Simulation summary

Within r2SCAN+rVV10, a top Sc atom (originally bonded to 6 F) carrying 1 py (py = pyridine) on ScF₃(100) surface at a six-coordinate site (1.62 nm² slab cell) (remark: a state may be metastable) is found to have a Sc Bader charge of 2.26 e, an overall QTAIM (Bader) charge of the ligands of 0.14 e, a displacement of the Sc atom away from the surface of -0.25 Å, a shortest Sc–surface bond length of 1.96 Å and a number of unbroken bonds between the Sc atom and the surface of 5.